Computed values

Compound & Symmetry & Case & Functional & Surface energy [J/m²] \\
\hline
VZn2 & I4/mmm & (001) surface & r2SCAN & 1.33 \\